Simulation summary

r2SCAN meta-GGA predicts that an additional Br atom in a-Ru50Ta50 (in one cell, at the highest saddle of the easiest endless path, with nearby atoms Ru 2.43, Ta 2.49, Ta 2.50, Ru 2.53, Ta 2.62, Ru 2.70, Ru 2.76 Å away) (remark: a learned potential made the glass; no mode is imaginary here, as the unstable one also moves the host) has a Br vibrational frequency (frozen host, lowest of three modes) of 118 cm-1, a frequency of the second-lowest of the three bromine vibrational modes with the host held fixed of 186 cm-1 and a Br vibrational frequency (frozen host, highest of three modes) of 260 cm-1.